Calculated properties

At the PBE+D3(BJ) level, Ga$_2$TeSe (P$\bar{3}$m1) (-3.6% [0001] uniaxial strain, lateral dimensions fixed) shows a strain-induced change in total energy of 5.598 meV atom⁻¹ and an applied uniaxial stress (σ > 0 for tension) of -1.854 GPa.
At the PET-OMAD-S (machine-learned potential) level, Pb2ZrNbO6 (P4/mmm) (+3% uniaxial strain along [001], other dimensions held) shows a strain-induced change in total energy of 11.17 meV atom⁻¹ and an applied uniaxial stress (σ > 0 for tension) of 8.205 GPa.
At the MACE-MPA-0 (machine-learned potential) level, CSi2 (P-3m1) (+1.5% uniaxial strain along [11-20]) shows a strain-induced change in total energy of 1.187 meV atom⁻¹ and an applied uniaxial stress (σ > 0 for tension) of 1.912 GPa.
According to PET-OMAD-S+D3(BJ) (machine-learned potential), Sb$_4$Se$_3$SI$_4$ (Pm) (under uniaxial strain of -1% in the [100] direction) has a strain-induced change in total energy of 0.331 meV atom⁻¹ and an applied uniaxial stress (σ > 0 for tension) of -0.368 GPa.
At the PBE+D3(BJ) level, Pt3TeSe5 (P3m1) (+4.5% biaxial strain in the (0001) plane) shows a strain-induced change in total energy of 43.48 meV atom⁻¹ and an average of the two in-plane principal stresses (tension taken as positive) of 7.365 GPa.
At the PBEsol level, SnGeO$_4$ (Cmmm) (under uniaxial strain of +1.5% in the [001] direction) shows a strain-induced change in total energy of 2.382 meV atom⁻¹ and an applied uniaxial stress (σ > 0 for tension) of 4.819 GPa.
According to MACE-MPA-0+D3(BJ) (machine-learned potential), wurtzite CdSe (P63mc) (+1.5% uniaxial strain along [11-20]) has a strain-induced change in total energy of 0.635 meV atom⁻¹ and an applied uniaxial stress (σ > 0 for tension) of 0.465 GPa.
According to PET-OMat-S (machine-learned potential), CdZnW$_2$O$_8$ (P2) ((100) plane strained biaxially by +1.5%) has a strain-induced change in total energy of 3.345 meV atom⁻¹ and an average of the two in-plane principal stresses (tension taken as positive) of 2.841 GPa.